Calculated properties

PBEsol at r2SCAN's lattice run on monoclinic zirconium oxide, complex formed by a scandium dopant on a zirconium site and a silicon dopant on a zirconium site (Sc_Zr–Si_Zr), charge -1, C1 symmetry finished: average Si–O bond length over 3 bonds to the defect Si = 1.661 angstrom